[ωB97M-V//ωB97X-D3(BJ)] the gas-phase dissociative electron attachment e⁻ + CH2=CF → C2HF + H⁻, parent molecule: 1-fluorovinyl radical (remark: not checked against measurements): reaction threshold energy from thermochemistry at 0 K = 1.39 eV
[r2SCAN with spin–orbit coupling + Boltzmann transport with a constant mean free path] Heusler ScNi₂Sn (Fm3̄m), cell and coordinates from the r²SCAN meta-GGA (remark: not checked against measurements): transverse Lorentz-force magnetoresistance Δρ/ρ (mean over three axes, B × MFP = 100 T nm) = 1.3 %, transverse Lorentz-force magnetoresistance Δρ/ρ (mean over three axes, B × MFP = 1000 T nm) = 34 %, ordinary (orbital) longitudinal magnetoresistance averaged over three axes at a field–mean-free-path product of 100 T nm = 0.75 %, ordinary (orbital) longitudinal magnetoresistance averaged over three axes at a field–mean-free-path product of 1000 T nm = 15 %
[rev-vdW-DF2] cyclo[CH(SiI₃)CHCHCHCH]* → cyclo[CH(SiI₂)CHCHCHCH]* + I* on Si-terminated PtSi(011) (b < a < c) (remark: not checked against measurements): reaction energy for separately adsorbed reactants and products = -1.23 eV
[r2SCAN+rVV10] substrate-free ZrO₂ film with a thickness of 6 cation layers, cut parallel to the (111) plane of the polar Pca21 crystal, polar axis: c, cell: 1x2 (92 Å²), adsorbates: OH⁻ (positive face) and H⁺ (negative face), pairs per cell: 2 (remark: not checked against measurements): average bond length of 2-fold coordinated O at the positive polar surface = 2.03 Å, mean QTAIM charge of O with 2 nearest-neighbour cations at the polarisation's positive face = -1.29 e, average bond length of 3-fold coordinated O at the positive polar surface = 2.19 Å, mean QTAIM charge of O with 3 nearest-neighbour cations at the polarisation's positive face = -1.33 e, average bond length of 4-fold coordinated O at the positive polar surface = 2.19 Å, mean QTAIM charge of O with 4 nearest-neighbour cations at the polarisation's positive face = -1.35 e
[RPBE on rescaled r2SCAN geometries] Al₃Ti (I4/mmm), freestanding 0.69-nm-thick (112)-oriented thin film, D022 structure, 3 atomic layers (remark: functionals differ widely on its moments): N(E_F) = 0.791 states/(eV atom)
[LDA] rock salt AlN with B on 4.17% of the cation sites, stress-free, one quasi-random Al46B2N48 cell (remark: not checked against measurements): cell length a = 4.014 Å
[r2SCAN+rVV10//rev-vdW-DF2] gaseous Nb4Cl16F4 in the saturated vapor over solid Nb4Cl16F4, molecular crystal, space group P1̄, Z = 1 in the primitive cell (remark: the same calculation in rev-vdW-DF2 missed its lab check on differences between like compounds; melting and decomposition are ignored): mole fraction in the saturated vapor at a total pressure of 1 Torr = 1.8e-06
[r2SCAN ΔSCF on r2SCAN+rVV10 geometries] hydroxylated α-cristobalite SiO₂(101) (single silanols, 4.9 OH/nm²), surface O atom (bonded to H and Si, and to Hf of the adsorbate; level with the adsorbate-free surface's top heavy atom) beside the adsorbed product of the step Hf-O-H* + Hf(NMe2)4 → Hf-O-Hf(NMe2)3* + HNMe2 (earlier: HfCl4 binds at O-H and loses Cl as HCl, then H2O replaces the grafted group's Cl with OH, releasing HCl (three times)), at a coverage of 0.61/nm² (remark: its lab check passed, but had no case like this; the product may have lower forms): O 1s BE (vs. E_vac of the adsorbate-free surface, one-point calibration to experiment) = 539.43 eV, O 1s CLS relative to the substrate component = 1.46 eV, O 1s BE shift from the substrate line (initial-state part only) = 1.31 eV, relaxation contribution to the O 1s chemical shift with respect to the substrate peak = 0.15 eV
[one-shot HSE06 on r2SCAN+rVV10 orbitals and geometries] substrate-free HfO₂ film with a thickness of 5 cation layers, cut parallel to the (101) plane of the polar Pca21 crystal, polar axis [001], no adsorbates (remark: not checked against measurements; it may have no barrier to the lower form; only metastable; the k-mesh can miss a band edge): electron affinity from the bulk CBM at the positive polar surface = 0.78 eV, electron affinity from the bulk CBM at the negative polar surface = 1.98 eV
[rev-vdW-DF2] solid Nb(dmamp)2(NtBu)Cl, molecular solid, P21/c, 4 f.u. per primitive cell, assumed isostructural with the tantalum analogue: mass per unit volume = 1.345 g/cm³, unit-cell length along the unique axis = 13.093 Å
[r2SCAN] amorphous InGaZnO4, O atom (bonded to 2 In and 2 Zn; 3.80 Å from the defect) at an O vacancy holding two H (charge +2; as one H on metal and a hydroxyl; the missing O was bonded to 3 In and 1 Ga; nearest metals In at 2.1 Å, In at 2.2 Å, Ga at 2.3 Å, In at 2.4 Å and Ga at 3.4 Å) (remark: not checked against measurements; a learned potential made the glass; without the cell's charged background, about 0.2 eV higher per unit of positive charge; with the core hole its sign may differ): O 1s binding energy shift without final-state effects, relative to the O average in the defect-free film = -0.10 eV, O 1s binding energy shift in the initial-state approximation, relative to the same atom without the defect = -0.01 eV
[r2SCAN+rVV10] one Mn atom adsorbed on Si(111) with each topmost Si atom capped by a single H (remark: this method missed its lab check on metal adatoms; the adatom is metastable, as it's lower once it enters or rearranges the surface): E_ads (vs. isolated atom, negative = bound) = -0.774 eV
[rev-vdW-DF2] the reaction H2* → 2 H* on Al/Rh-terminated RhAl(110) (remark: it probably has a faster way to split): H–H separation in the transition state of the bond undergoing scission = 1.18 Å, absolute value of the transition-state imaginary frequency, frozen slab = 721 cm^-1, net adsorbate charge at the transition state from Bader analysis = -0.09 e
[PBEsol on HSE06 geometries] hexagonal BN, B vacancy (V_B), at the measured lattice, charge -2, spin 1/2, about Cs symmetry, nucleus: N with 3 B at 1.43 to 1.61 Å, part of the defect, 2.97 Å from the atom with the most spin: isotropic hyperfine parameter A_iso of ¹⁴N = -0.55 MHz, ¹⁴N anisotropic hyperfine constant b (A∥ = a + 2b) = -0.14 MHz, ¹⁴N NQCC = -2.68 MHz, spin density integrated over the atom's Voronoi cell = 0.001 electrons
[r2SCAN+rVV10] a shorted capacitor of wurtzite GaN (0001) between Ag(111) electrodes, 8 cation planes thick, fcc Ag strained to fit the film, abrupt single-domain model, at the interface that the polarization points away from (remark: not checked against measurements): interlayer spacing between the last cation layer of the film and the first electrode layer = 2.73 Å, rumpling of the electrode's first atomic plane = 0.09 Å, net charge of the nearer electrode half by Bader partitioning, normalised to interface area = 3.08 e/nm², average net Bader charge of the outermost N in the film = -1.49 e, maximum height of the film's N atoms above its outermost cation plane = 0.65 Å
[r2SCAN] amorphous oxide with a metal composition of In:Ga:Zn = 1:1:2, In atom (bonded to 6 O; 3.53 Å from the defect) at an O vacancy holding one H (charge +1; as H on metal; the missing O was bonded to 2 Ga and 1 Zn; nearest metals Ga at 1.7 Å, Ga at 1.9 Å, Zn at 2.0 Å, In at 3.2 Å and Zn at 3.4 Å) (remark: such values missed their lab check, which had only other elements; a learned potential made the glass): indium-115 quadrupolar coupling C_Q = 176 MHz, electric-field-gradient (EFG) asymmetry η = 0.08
[RPBE//r2SCAN+rVV10] bare Cu(111), reaction C4H10N* + H2O → BuNH2 + OH* at a full inhibitor layer of butylamine (bound by BuNH2 → C4H10N* + ½ H2; 6.1 per nm²), 1.48 nm² cell (remark: r2SCAN+rVV10 missed its lab check on layers' densities and losses; an unconfirmed saddle): transition-state energy relative to the separated reactants = 1.17 eV, maximum activation energy from any minimum along the reaction path = -0.02 eV
[DD-PBE0 on HSE06 geometries] β-Si3N4 (P63/m), Y on Si's site, charge -2, spin 1/2, about Cs symmetry, nucleus: N with 2 Si at 1.62 to 1.65 Å and 1 Y at 2.11 Å, 2.11 Å from the atom with the most spin, mean of 2 alike (remark: this charge is never the stable one; the sign means little, as η is near 1): ¹⁴N NQCC = -1.57 MHz
[DD-PBE0 on HSE06 geometries] 4H-SiC (P63mc), interstitial C, 4H polytype, charge +1, spin 1/2, about C1 symmetry, nucleus: Si with 4 C at 1.82 to 1.87 Å, 1.82 Å from the atom with the most spin (remark: the isotropic part lacks core polarization): isotropic hyperfine interaction with the ²⁹Si nucleus = -28.4 MHz, b(²⁹Si) (A∥ = a + 2b) = -3.96 MHz
[optB88-vdW//r2SCAN+rVV10] bare tungsten(110), reaction H2 → H* + H*, slab cell with a surface area of 1.13 nm² (remark: r2SCAN+rVV10 missed its lab check on barriers): transition-state energy relative to the separated reactants = -0.30 eV
[r2SCAN] amorphous InGaO_x (In/Ga = 1/2), O atom (of a hydroxyl; neighbours Ga at 1.92 Å (which has 5 O), Ga at 2.04 Å (5 O); H at 0.973 Å; 0.97 Å from the defect) at interstitial H (charge +1; as a hydroxyl; nearest metals Ga at 2.4 Å, Ga at 2.4 Å, Ga at 2.7 Å, Ga at 2.8 Å and Ga at 3.0 Å) (remark: not checked against measurements; a learned potential made the glass; includes a lasting rearrangement of the glass; without the cell's charged background, about 0.2 eV higher per unit of positive charge; with the core hole its sign may differ): O 1s binding energy shift without final-state effects, relative to the O average in the defect-free film = 0.18 eV, O 1s binding energy shift in the initial-state approximation, relative to the same atom without the defect = 0.80 eV
[RPBE] thorium at the coincidence-lattice interface of iridium (111) with the nitrogen-terminated (0001) face of WC-type TaN, A = 1.02 nm² per solute, coincidence lattice of 16:13 surface meshes, azimuthal rotation 13.9°, TaN strained by 2.7% and 2.7% (remark: the same calculation in r2SCAN missed its lab check; an idealized interface, with no sites tried inside the TaN; the fracture surfaces are metastable): change in Griffith work of interfacial separation per solute atom (Rice-Wang, negative if embrittling), solute on the TaN fracture surface = -0.20 eV
[ωB97M-V/SMD//B3LYP-D4 with 12 explicit outer waters] [In(H₂O)₆]³⁺(aq) + C₃H₆NO₂⁻(aq) ⇌ [In(C₃H₆NO₂)(H₂O)₄]²⁺(aq) + 2 H₂O, ligand, in any protonation state: L-alaninate (remark: this method missed its lab check; the method's mean absolute error on like measurements is 1.8 log units): log10 of the complex formation constant at 25 °C = 8.2, standard free energy of reaction (ΔG°_r, 25 °C) = -47.0 kJ/mol
[PBE0-D3(BJ)//ωB97X-D3(BJ)] dissociative attachment process e + IrF₃(OH) → F + IrF₂(OH)⁻ in the gas phase (remark: not checked against measurements): reaction threshold energy from thermochemistry at 0 K = 1.32 eV
[B2GP-PLYP-D3(BJ)//ωB97X-D3(BJ)] gas-phase DI channel e⁻ + SiH₂I₂ → 2e⁻ + SiH₂I⁺ + I (remark: not checked against measurements): reaction threshold energy from thermochemistry at 0 K = 10.62 eV
[r2SCAN+rVV10 with PBEsol's Born charges and ε∞] strontium-doped TiO₂ anatase (1 Sr in place of titanium and 1 vacant oxygen site in 16 formula units), lowest arrangement found, stress-free, space group Pm, the ideal anatase cell's axes a ≤ b, single domain at 0 K and fixed strain (remark: this method missed its lab check; the cell is polar, so this may be a frozen ferroelectric's response): Tr(ε_static)/3 = 41.4, zero-frequency relative permittivity along a = 38.0, ε_b(0) = 63.2, c-axis static dielectric constant = 22.9
[CCSD(T)//ωB97X-D3(BJ)] the gas-phase dissociative electron attachment e⁻ + MoMe(CO)2 → Mo(CO)2 + CH3⁻ (remark: not checked against measurements; some of this molecule's thresholds have a large triples correction; a ground state's spin is unsure): reaction threshold energy from thermochemistry at 0 K = 2.52 eV
[rev-vdW-DF2] surface reaction CCHCHCHC(ads) → CHCHCHC(ads) + C(ads) on oxygen-covered Ru(0001) (9.8 O atoms/nm²), lateral cell area: 1.02 nm² (remark: this method missed its lab check on clean surfaces' barriers; the barrier may be too low, as DFT didn't follow the whole path): reaction barrier measured from the adsorbed reactant = 2.66 eV, E_a,rev (from separately adsorbed products) = 1.13 eV, change in transition-state energy from the clean surface, with both energies relative to the gas = 2.66 eV
[r2SCAN-D4//ωB97X-D3(BJ)] gas-phase dissociative electron attachment e⁻ + SiEt → Si⁻ + C2H5 (remark: not checked against measurements): reaction threshold energy from thermochemistry at 0 K = 1.09 eV
[r2SCAN+rVV10] Al₂O₃(0001) (α phase, clean surface), surface Al atom (bonded to 3 O, and to O of the adsorbate; 0.3 Å above the adsorbate-free surface's top heavy atom) beside intact adsorbed CO2, at a coverage of 0.73/nm²: minimum Al–O bond length = 1.71 Å, longest Al-O bond distance = 1.74 Å, aluminum–oxygen bond distance to the adsorbate = 2.01 Å
[r2SCAN] wurtzite AlN with C on 2.08% of the anion sites and O on 2.08% of the anion sites, stress-free, Al48CN46O cell, single domain (remark: not checked against measurements): piezoelectric coefficient e33 = 1.32 C m⁻², piezoelectric coefficient e31 = -0.59 C m⁻², piezoelectric coefficient e15 = -0.28 C m⁻², effective piezoelectric stress coefficient e31,f of a clamped film = -0.97 C m⁻²
[r2SCAN] amorphous oxide with a metal composition of In:Ga:Zn = 3:1:2, O atom (bonded to 1 In, 1 Ga and 1 Zn; to 2 In and 1 Ga without the defect; 3.16 Å from the defect) at interstitial H (charge -1; as H on metal; nearest metals Ga at 1.6 Å, Zn at 2.1 Å, In at 3.1 Å, Zn at 3.2 Å and In at 3.3 Å) (remark: not checked against measurements; a learned potential made the glass; usually not the lowest form at this charge; includes a lasting rearrangement of the glass; without the cell's charged background, about 0.2 eV higher per unit of positive charge; with the core hole its sign may differ): O 1s binding energy shift without final-state effects, relative to the O average in the defect-free film = -0.13 eV, O 1s binding energy shift in the initial-state approximation, relative to the same atom without the defect = -0.15 eV